DFT results

| Compound | Symmetry | System | Theory | Quadrupole coupling eQVzz/h of ²⁷Al [MHz] | Net spin on the atom (in its Voronoi cell) [electrons] |
|---|---|---|---|---|---|
| wurtzite aluminum nitride | P6_3mc | Pd_Al, charge +1, spin 1, about C3v symmetry, nucleus: Al with 4 N at 1.87 to 1.89 Å, 3.18 Å from the atom with the most spin, mean of 6 alike | r2SCAN on HSE06 geometries | -2.50 | 0.009 |
| alpha-alumina | R-3c | Hf_Al-Mg_Al associate, charge -1, spin 1/2, about C3 symmetry, nucleus: Al with 6 O at 1.82 to 2.00 Å, 2.9 Å from the atom with the most spin, mean of 3 alike | DD-PBE0 on HSE06 geometries | 4.12 | 0.003 |